Simulation summary

Al(CH3) adsorbed on Ru(0001), 1.02 nm² surface supercell / optB88-vdW//rev-vdW-DF2 (remark: not checked against measurements) / E_f per adsorbate at 1.0 nm⁻² (average, referenced to Al(s), CH4(g) and H2(g)) -1.13 eV / E_f per adsorbate at 5.9 nm⁻² (average, referenced to Al(s), CH4(g) and H2(g)) -1.34 eV / E_f per adsorbate at 6.9 nm⁻² (average, referenced to Al(s), CH4(g) and H2(g)) -1.35 eV / E_f per adsorbate at 8.8 nm⁻² (average, referenced to Al(s), CH4(g) and H2(g)) -1.20 eV / E_f per adsorbate at 9.8 nm⁻² (average, referenced to Al(s), CH4(g) and H2(g)) -1.05 eV / E_f per adsorbate at 11.8 nm⁻² (average, referenced to Al(s), CH4(g) and H2(g)) -0.56 eV
reaction CH2C* → CH2* + C* on Si-terminated TiSi(210) (axes b < c < a) / r2SCAN+rVV10//rev-vdW-DF2 (remark: the same calculation in rev-vdW-DF2 missed its lab check) / barrier height from the adsorbed reactant to the transition state 1.91 eV
gaseous IrOBr2, name: dibromooxoiridium / B2GP-PLYP-D3(BJ)//ωB97X-D3(BJ) (remark: not checked against measurements; spin-contaminated) / VIE 9.05 eV / VDE (anion) 3.24 eV
α-cristobalite SiO2(101) with 4.9 single silanols per nm², surface O atom (bonded to Si, and to Hf of the adsorbate; 0.4 Å below the adsorbate-free surface's top heavy atom) beside the adsorbed product of the step O-H* + Hf(OEt)4 → O-Hf(OEt)3* + EtOH, coverage 0.61 per nm² / r2SCAN+rVV10 (remark: the product may have lower forms) / bond length d(O-Si) 1.59 Å / O(surface)-Hf(adsorbate) bond distance 1.97 Å
the bcc Mo(110) / 4 atomic planes of rock-salt ZrN(001) / bcc Mo(110) junction, listed from the bottom up, matched at 6:4:6 surface cells, strained by up to 2%, each crystal's close-packed rows turned from the last one's by 11° then 11° / RPBE (remark: the same calculation in r2SCAN missed its lab check; an idealized interface) / Wad between the ZrN and the upper Mo 1.81 J m⁻²
CrB-type NiB, (001) surface orientation, [100] transport direction, no grain boundaries, purely diffuse surface scattering / r2SCAN + a Boltzmann size-effect model (remark: not checked against measurements; its bulk resistivity comes from a calculation that missed its lab check) / electrical resistivity as a 5 nm thin film at 295 K 33.2 μΩ-cm / electrical resistivity as a 10 nm thin film at 295 K 22.2 μΩ-cm / electrical resistivity as a 20 nm thin film at 295 K 16.5 μΩ-cm
the gas-phase dissociative electron attachment e⁻ + CrO2Br → CrO2⁻ + Br / PBE0-D3(BJ)//ωB97X-D3(BJ) (remark: not checked against measurements) / Eth (thermochemical, 0 K) 0.42 eV
hydrogenated amorphous silicon carbonitride (SiCN:H) with 39% H (modelled as Si36N22C28H54), reaction Si-N + NH3 → Si-NH2 + H-N of one molecule with one Si-N bond, at one 1.77 Å bond picked for a low transition state, with the attacked Si bonded to 3 N and 1 C, and the leaving N to 3 Si at angles of 118° and 122° to the bond / r2SCAN on r2SCAN+rVV10 geometries (remark: not checked against measurements; the glass is a bond-switching model) / initial-state energy (molecule next to the bond) referenced to the free gas and the bare glass -0.21 eV
surface reaction MoF5_ads → MoF4_ads + F_ads on Mo(110) with 23.2 × 10¹⁴ cm⁻² of preadsorbed B, 1.12 nm² surface supercell / harmonic transition-state theory on optB88-vdW//rev-vdW-DF2 (remark: the same calculation in rev-vdW-DF2 missed its lab check on clean surfaces' barriers; a ligand has nearly left the adsorbed molecule; the saddle has no imaginary mode on a rigid slab) / log10 of the rate constant of the forward reaction in s⁻¹ at 200 °C 12.7 / log10 of the rate constant of the forward reaction in s⁻¹ at 300 °C 12.8 / log10 of the rate constant of the forward reaction in s⁻¹ at 400 °C 12.8
bare, unpassivated amorphous InGaZnO4, surface Zn atom (bonded to 3 O, and to N of the adsorbate; 1.5 Å below the adsorbate-free surface's top heavy atom) beside intact adsorbed HfCp(NMe2)3, surface coverage 0.86 nm⁻² / r2SCAN on r2SCAN+rVV10 geometries (remark: one small patch, and a learned potential made the glass) / Q_Bader of Zn (ground state) 1.26 e / Bader charge of Zn with the core hole (hole charge included) 1.83 e
gas-phase ion-pair formation e⁻ + BMe2(CH2tBu) → BMe(CH2tBu)⁺ + CH3⁻ + e⁻ / PBE0-D3(BJ)//ωB97X-D3(BJ) (remark: not checked against measurements) / Eth (thermochemical, 0 K) 10.04 eV
pristine Cu(111), reaction Ru(tmm)(CO)3 → Ru(tmm)(CO)2* + CO* (Ru(tmm)(CO)3 = tricarbonyl(trimethylenemethane)ruthenium) at a full inhibitor layer of pivalic acid (bound by tBuCOOH → C5H9O2* + ½ H2; 3.4 per nm²), less one molecule per cell,, 1.48 nm² surface unit cell / r2SCAN+rVV10 (remark: an unconfirmed saddle; the inhibitors move aside, over an unknown barrier) / r‡(Ru–C) for the reacting atoms 2.65 Å / r‡(C–Cu) for the reacting atoms 1.88 Å